Compound, Space group, Functional, Maximum sphere-projected spin moment [Bohr magnetons]
orthorhombic Ag5 Au6 Mn1, "Immm, no. 71", r2SCAN meta-GGA, 4.34